First-principles data

Calculations on initially bare TiN(100), after adsorbing 1.4 S per nm² (0.71 nm² cell) with r²SCAN+rVV10 (remark: a rebuilt layer, which a real surface needn't reach; from a provisional projection) yield an ICOHP(S-Ti), mean for added S bonded to 1 Ti of -6.80 eV and an ICOBI-derived mean bond order of S–Ti bonds formed by added S having 1 Ti in the first coordination shell of 1.88.